Relaxed structures from a DFT study of gaseous PCl2(NiPr2); name: dichloro(diisopropylamino)phosphine

They can include metastable forms and fragments. An ion may have rearranged or come apart. Learned potentials proposed many of the starting structures.

The neutral form of PCl2(NiPr2) (6 C, 2 Cl, 14 H, 1 N and 1 P atoms, singlet), relaxed in ωB97X-D3(BJ):
24
pbc="F F F"
P 2.058 0.76 0.535
Cl 2.851 -0.673 1.817
Cl 3.25 0.292 -1.105
C -0.084 -1.303 -1.798
C 0.438 -1.274 -0.361
C -0.418 -2.098 0.601
N 0.607 0.108 0.12
C -0.59 0.973 0.241
C -0.514 2.176 -0.699
C -0.846 1.381 1.692
H 0.579 -0.727 -2.46
H -1.101 -0.885 -1.872
H -0.126 -2.34 -2.165
H 1.447 -1.71 -0.366
H -0.464 -3.146 0.264
H 0.013 -2.078 1.613
H -1.452 -1.722 0.653
H -1.433 0.346 -0.084
H -1.448 2.759 -0.661
H 0.313 2.846 -0.413
H -0.347 1.85 -1.737
H -1.786 1.949 1.776
H -0.913 0.495 2.34
H -0.031 2.02 2.069

The cation of PCl2(NiPr2) (6 C, 2 Cl, 14 H, 1 N and 1 P atoms, charge +1, doublet), relaxed in ωB97X-D3(BJ):
24
pbc="F F F"
P 2.175 -0.104 -0.692
Cl 2.491 -1.406 -2.162
Cl 2.692 1.659 -1.424
C -1.274 -1.634 -0.917
C -0.009 -1.498 -0.073
C -0.214 -1.774 1.414
N 0.584 -0.134 -0.302
C -0.187 1.04 0.225
C -0.667 1.935 -0.916
C 0.564 1.777 1.334
H -1.068 -1.445 -1.98
H -2.069 -0.951 -0.58
H -1.655 -2.661 -0.817
H 0.731 -2.218 -0.45
H -0.548 -2.815 1.532
H 0.723 -1.652 1.977
H -0.986 -1.131 1.862
H -1.071 0.575 0.68
H -1.4 2.649 -0.51
H 0.144 2.517 -1.371
H -1.166 1.347 -1.7
H -0.108 2.527 1.776
H 0.871 1.085 2.133
H 1.449 2.311 0.961

The anion of PCl2(NiPr2) (6 C, 2 Cl, 14 H, 1 N and 1 P atoms, charge -1, doublet), relaxed in ωB97X-D3(BJ):
24
pbc="F F F"
P 2.098 0.732 0.595
Cl 2.262 -0.654 2.624
Cl 2.796 1.346 -1.666
C 0.058 -1.15 -1.933
C 0.561 -1.216 -0.487
C -0.236 -2.204 0.372
N 0.629 0.111 0.128
C -0.615 0.864 0.319
C -0.614 2.165 -0.489
C -0.9 1.112 1.803
H 0.683 -0.454 -2.511
H -0.99 -0.808 -1.981
H 0.101 -2.148 -2.403
H 1.603 -1.571 -0.516
H -0.196 -3.215 -0.067
H 0.186 -2.235 1.386
H -1.299 -1.914 0.438
H -1.426 0.229 -0.075
H -1.578 2.693 -0.382
H 0.192 2.831 -0.142
H -0.427 1.962 -1.554
H -1.867 1.629 1.935
H -0.915 0.163 2.359
H -0.106 1.733 2.246

The neutral form of PCl(NiPr2) (6 C, 1 Cl, 14 H, 1 N and 1 P atoms, doublet), relaxed in ωB97X-D3(BJ):
23
pbc="F F F"
P -2.06 -1.209 -0.317
Cl -2.386 -2.052 1.57
C -0.531 2.159 0.526
C -0.676 0.727 1.045
C 0.399 0.362 2.07
N -0.734 -0.238 -0.07
C 0.475 -0.415 -0.905
C 0.159 -0.205 -2.387
C 1.143 -1.766 -0.646
H 0.433 2.313 0.014
H -1.339 2.397 -0.182
H -0.578 2.874 1.362
H -1.652 0.652 1.547
H 1.411 0.425 1.639
H 0.241 -0.659 2.447
H 0.358 1.056 2.923
H 1.172 0.379 -0.597
H -0.545 -0.972 -2.75
H -0.295 0.784 -2.552
H 1.076 -0.276 -2.992
H 1.375 -1.892 0.422
H 2.079 -1.855 -1.221
H 0.475 -2.588 -0.947

The cation of PCl(NiPr2) (6 C, 1 Cl, 14 H, 1 N and 1 P atoms, charge +1, singlet), relaxed in ωB97X-D3(BJ):
23
pbc="F F F"
P 0.426 1.799 1.453
Cl 0.404 1.291 3.363
C -1.039 1.603 -1.291
C 0.095 0.663 -0.891
C 1.465 1.102 -1.399
N 0.122 0.475 0.622
C -0.135 -0.915 1.123
C 0.962 -1.858 0.635
C -1.548 -1.353 0.744
H -0.85 2.635 -0.953
H -1.12 1.626 -2.388
H -2.002 1.265 -0.883
H -0.122 -0.339 -1.276
H 1.716 2.122 -1.063
H 1.458 1.11 -2.499
H 2.256 0.413 -1.066
H -0.075 -0.852 2.215
H 1.959 -1.5 0.931
H 0.943 -1.999 -0.456
H 0.805 -2.844 1.096
H -1.745 -2.331 1.207
H -2.301 -0.643 1.117
H -1.675 -1.472 -0.342

The anion of PCl(NiPr2) (6 C, 1 Cl, 14 H, 1 N and 1 P atoms, charge -1, singlet), relaxed in ωB97X-D3(BJ):
23
pbc="F F F"
P -2.157 -1.205 -0.148
Cl -1.626 -2.768 1.441
C -0.429 2.234 0.465
C -0.685 0.819 1.001
C 0.345 0.418 2.066
N -0.813 -0.168 -0.074
C 0.408 -0.411 -0.865
C 0.136 -0.183 -2.354
C 1.009 -1.797 -0.62
H 0.545 2.311 -0.047
H -1.216 2.511 -0.255
H -0.431 2.972 1.287
H -1.675 0.817 1.483
H 1.372 0.412 1.66
H 0.112 -0.59 2.44
H 0.327 1.126 2.913
H 1.159 0.336 -0.55
H -0.656 -0.877 -2.681
H -0.216 0.847 -2.529
H 1.042 -0.357 -2.961
H 1.251 -1.942 0.443
H 1.926 -1.936 -1.22
H 0.273 -2.569 -0.893
